DFT-LDA gives cubic Mg2AuAg (Fm-3m) (+3% biaxial strain in the (111) plane) a density of states within about 0.2 eV of the Fermi level of 0.270 states/eV per atom, a mean Fermi velocity of 12.60 10⁵ m/s and a mean in-plane stress, positive in tension of 5.148 GPa.